tetragonal Zr5RuSb2 [I4/mcm, #140]
functional: r²SCAN
volume-normalised absorption cross-section of a small spherical particle in water over 400–700 nm: 13 μm²/μm³
volume-normalised absorption cross-section of a small spherical particle in water over 700–1350 nm: 6.3 μm²/μm³

tetragonal SrPt2Bi2 [P4/nmm, #129]
functional: r2SCAN+rVV10
volume-normalised absorption cross-section of a small spherical particle in water over 400–700 nm: 21 μm²/μm³
volume-normalised absorption cross-section of a small spherical particle in water over 700–1350 nm: 7.0 μm²/μm³

cubic LaMg16Al12 [I-43m, #217]
functional: r²SCAN
volume-normalised absorption cross-section of a small spherical particle in water over 400–700 nm: 7.0 μm²/μm³
volume-normalised absorption cross-section of a small spherical particle in water over 700–1350 nm: 2.1 μm²/μm³

rhombohedral CaNiCu2Ga4 [R-3m, #166]
functional: r²SCAN
volume-normalised absorption cross-section of a small spherical particle in water over 400–700 nm: 18 μm²/μm³
volume-normalised absorption cross-section of a small spherical particle in water over 700–1350 nm: 4.3 μm²/μm³

Ti2NbGe6 [C222]
functional: r²SCAN
volume-normalised absorption cross-section of a small spherical particle in water over 400–700 nm: 9.5 μm²/μm³
volume-normalised absorption cross-section of a small spherical particle in water over 700–1350 nm: 4.0 μm²/μm³

tetragonal Fe2TiSi [P4/mmm, #123]
functional: r²SCAN
volume-normalised absorption cross-section of a small spherical particle in water over 400–700 nm: 6.2 μm²/μm³
volume-normalised absorption cross-section of a small spherical particle in water over 700–1350 nm: 2.1 μm²/μm³

cubic MgRhPdCu [F-43m, #216]
functional: r²SCAN
volume-normalised absorption cross-section of a small spherical particle in water over 400–700 nm: 17 μm²/μm³
volume-normalised absorption cross-section of a small spherical particle in water over 700–1350 nm: 5.4 μm²/μm³

monoclinic La3CoGa [C2/m, #12]
functional: r²SCAN
volume-normalised absorption cross-section of a small spherical particle in water over 400–700 nm: 14 μm²/μm³
volume-normalised absorption cross-section of a small spherical particle in water over 700–1350 nm: 4.8 μm²/μm³

tetragonal VFeAl [I4mm, #107]
functional: r²SCAN
volume-normalised absorption cross-section of a small spherical particle in water over 400–700 nm: 11 μm²/μm³
volume-normalised absorption cross-section of a small spherical particle in water over 700–1350 nm: 4.9 μm²/μm³

tetragonal Mo2Ni9Zn [P4/mmm, #123]
functional: r²SCAN
volume-normalised absorption cross-section of a small spherical particle in water over 400–700 nm: 8.9 μm²/μm³
volume-normalised absorption cross-section of a small spherical particle in water over 700–1350 nm: 2.4 μm²/μm³

tetragonal LaMoRuP2 [I-4m2, #119]
functional: r²SCAN
volume-normalised absorption cross-section of a small spherical particle in water over 400–700 nm: 15 μm²/μm³
volume-normalised absorption cross-section of a small spherical particle in water over 700–1350 nm: 7.4 μm²/μm³

LaPdAu4 [F-43m]
functional: r²SCAN
volume-normalised absorption cross-section of a small spherical particle in water over 400–700 nm: 22 μm²/μm³
volume-normalised absorption cross-section of a small spherical particle in water over 700–1350 nm: 5.4 μm²/μm³

Sr2Pd3AsP2 [Immm]
functional: r²SCAN
volume-normalised absorption cross-section of a small spherical particle in water over 400–700 nm: 18 μm²/μm³
volume-normalised absorption cross-section of a small spherical particle in water over 700–1350 nm: 9.7 μm²/μm³

orthorhombic Ca2AgZn [Amm2, #38]
functional: r²SCAN
volume-normalised absorption cross-section of a small spherical particle in water over 400–700 nm: 39 μm²/μm³
volume-normalised absorption cross-section of a small spherical particle in water over 700–1350 nm: 4.5 μm²/μm³

tetragonal Dy5Tl3 [I4/mcm, #140]
functional: r²SCAN
volume-normalised absorption cross-section of a small spherical particle in water over 400–700 nm: 21 μm²/μm³
volume-normalised absorption cross-section of a small spherical particle in water over 700–1350 nm: 5.8 μm²/μm³

monoclinic Au8GaSb2 [C2/m, #12]
functional: r²SCAN
volume-normalised absorption cross-section of a small spherical particle in water over 400–700 nm: 16 μm²/μm³
volume-normalised absorption cross-section of a small spherical particle in water over 700–1350 nm: 3.2 μm²/μm³

tetragonal Pd5GeP [P4/mmm, #123]
functional: r²SCAN
volume-normalised absorption cross-section of a small spherical particle in water over 400–700 nm: 15 μm²/μm³
volume-normalised absorption cross-section of a small spherical particle in water over 700–1350 nm: 4.2 μm²/μm³

Ba2PdGa7 [P-4m2]
functional: r²SCAN
volume-normalised absorption cross-section of a small spherical particle in water over 400–700 nm: 14 μm²/μm³
volume-normalised absorption cross-section of a small spherical particle in water over 700–1350 nm: 5.5 μm²/μm³

Y3Bi2Se [Immm]
functional: r2SCAN+rVV10
volume-normalised absorption cross-section of a small spherical particle in water over 400–700 nm: 11 μm²/μm³
volume-normalised absorption cross-section of a small spherical particle in water over 700–1350 nm: 9.6 μm²/μm³

monoclinic K2ZrSnTe4 [P2/m, #10]
functional: r2SCAN+rVV10
volume-normalised absorption cross-section of a small spherical particle in water over 400–700 nm: 10 μm²/μm³
volume-normalised absorption cross-section of a small spherical particle in water over 700–1350 nm: 4.3 μm²/μm³

tetragonal Mn2FeRh3 [P4/mmm, #123]
functional: r²SCAN
volume-normalised absorption cross-section of a small spherical particle in water over 400–700 nm: 12 μm²/μm³
volume-normalised absorption cross-section of a small spherical particle in water over 700–1350 nm: 5.1 μm²/μm³

tetragonal LaCu2Au4 [I4/mmm, #139]
functional: r²SCAN
volume-normalised absorption cross-section of a small spherical particle in water over 400–700 nm: 22 μm²/μm³
volume-normalised absorption cross-section of a small spherical particle in water over 700–1350 nm: 4.6 μm²/μm³

tetragonal YScAl2 [P4/mmm, #123]
functional: r²SCAN
volume-normalised absorption cross-section of a small spherical particle in water over 400–700 nm: 13 μm²/μm³
volume-normalised absorption cross-section of a small spherical particle in water over 700–1350 nm: 2.9 μm²/μm³

cubic BaNi4Sb12 [Im-3, #204]
functional: r²SCAN
volume-normalised absorption cross-section of a small spherical particle in water over 400–700 nm: 11 μm²/μm³
volume-normalised absorption cross-section of a small spherical particle in water over 700–1350 nm: 4.5 μm²/μm³